DFT results

At the PBEsol + Boltzmann transport with a constant mean free path level, ScNi4Sn (F-43m) (r2SCAN structure) (remark: not checked against measurements) shows a [ρ(B) − ρ(0)]/ρ(0) (orbital, B ⊥ J, mean of three axes, Bλ = 100 T nm) of 2.3 %, a [ρ(B) − ρ(0)]/ρ(0) (orbital, B ⊥ J, mean of three axes, Bλ = 1000 T nm) of 44 %, a longitudinal orbital magnetoresistance Δρ/ρ at Bℓ = 100 T nm, averaged over three axes of 1.4 % and a longitudinal orbital magnetoresistance Δρ/ρ at Bℓ = 1000 T nm, averaged over three axes of 22 %.